## RbTlAgBr₆ in C2, monoclinic
r2SCAN+rVV10 results
magnetic moment: 0.0 μB/atom

## Sr₃NiRhO₆ in R3̄c, rhombohedral
r2SCAN+U results
magnetic moment: 0.1 μB/atom

## NaEu(SeO4)2 in P-1
DFT-r2SCAN results
magnetic moment: 0.5 μB/atom

## Ni₆SnTe₂ in I4mm, tetragonal
DFT-r2SCAN results
magnetic moment: 0.0 μB/atom

## NaTl₃Pu₂Se₆ in C2/m, monoclinic
r2SCAN+rVV10 results
magnetic moment: 0.0 μB/atom

## InGaCrF₆ in C2, monoclinic
r2SCAN+U results
magnetic moment: 0.4 μB/atom

## BaLa₄Cr₄TiO₁₅ in C2/c, monoclinic
r2SCAN+U results
magnetic moment: 0.0 μB/atom

## Rh₄Pt₃ in Imm2, orthorhombic
DFT-r2SCAN results
magnetic moment: 0.0 μB/atom

## K₄FeP₂S₈ in P1̄, triclinic
r2SCAN+rVV10 results
magnetic moment: 0.1 μB/atom

## Sc₂Cr₃Si₄ in P4₁2₁2, tetragonal
DFT-r2SCAN results
magnetic moment: 0.0 μB/atom

## Ba8Mg2In in C2/m
DFT-r2SCAN results
magnetic moment: 0.3 μB/atom

## NaNiCl4 in P-1
r2SCAN+U+rVV10 results
magnetic moment: 0.0 μB/atom

## Ag₃IrCl₆F₂ in C2/m, monoclinic
DFT-r2SCAN results
magnetic moment: 0.2 μB/atom

## FeNi2Pd5 in Pbam
DFT-r2SCAN results
magnetic moment: 0.8 μB/atom

## Y2Co2Ni15 in R-3m
DFT-r2SCAN results
magnetic moment: 0.6 μB/atom

## BaSr₃Pu₂N₆ in C2/m, monoclinic
DFT-r2SCAN results
magnetic moment: 0.0 μB/atom